Simulation summary

formula & symmetry & case & method & remark & result \\
\hline
SiMe3Cl adsorbed on bare α-Al2O3(1-102) & - & 0.82 intact molecules per nm² & ωB97M-V//r2SCAN+rVV10 & not checked against measurements; at best metastable, as a reacted form is lower in r2SCAN+rVV10 & adsorption energy (negative if bound) -0.99 eV \\
GaAs & F-43m & Au on Ga's site at the As core of the 90° Shockley partial, Burgers vector 1/6⟨112⟩, line along ⟨110⟩, glide plane (111), core structure: glide set, with the double-period reconstruction, one defect per 16.0 Å of line & HSE06 on r2SCAN geometries & not checked against measurements; includes the potential of a charged line, which depends on the cell & -1/-2 charge-state transition energy at the dislocation core, referenced to the bulk valence band edge 0.64 eV \\
amorphous oxide of In and Ga in the atomic ratio 1:1 & - & O atom (bonded to 4 In at 2.11 to 2.35 Å), undefected host, quenched structure no. 7 & r2SCAN meta-GGA & such values missed their lab check; a learned potential made the glass & oxygen-17 quadrupolar coupling C_Q 1.52 MHz; EFG tensor asymmetry 0.26 \\
first intermediate in the aqueous cleavage of the Ti-N bond of Ti(NH2)3-NHTi(NH2)3 (a cluster model of a nitrogen-rich nitride of Ti) by HO2⁻ (keeping its O-O bond) & - & 3 further explicit waters, etchant at 1 mol/L, a path on which the metal first binds the new group; at this point: with the bond whole and a new group other than water on the metal & B3LYP-D4/C-PCM & - & d(Ti–N) for the bond to the leaving group 2.136 angstrom \\